Simulation summary

a free-standing (001) film of 6 cation layers cut from monoclinic (P21/c) ZrO2, 2×1 cell, bare, doped with 2 Sc for Zr and 1 O vacancy per 54 Å² cell, dopants in the second cation layer / r2SCAN on r2SCAN+rVV10 geometries (remark: the same calculation in r2SCAN+rVV10 missed its lab check; includes a move of the O vacancy to the surface; the doped film is only metastable with the dopants in the middle; includes a rearrangement of a face with the dopants in the middle) / segregation energy from the film's middle (negative if favorable) -0.296 eV per Sc